Crystal	Space group	System	Method	Remark	⁶¹Ni anisotropic hyperfine interaction constant b (A∥ = a + 2b) [MHz]
monoclinic zirconium dioxide	P2₁/c, no. 14	substitutional Ni impurity at the Zr site, charge +1, spin 1/2, about C1 symmetry, nucleus: Ni with 6 O at 1.84 to 2.05 Å, part of the defect, 1.93 Å from the atom with the most spin	HSE	transition-metal guests' couplings missed their lab check; a lower, rearranged state exists; the orbital term is left out, and may be large	-1.39
silicon (Si)	-	Zn-Ni pair (Zn(Si)–Niᵢ), charge -1, spin 1/2, about Cs symmetry, nucleus: Ni with 5 Si at 2.30 to 2.34 Å and 1 Zn at 2.38 Å, part of the defect and with the most spin	PBEsol on HSE06 geometries	transition-metal guests' couplings missed their lab check; the orbital term is left out, and may be large	14.5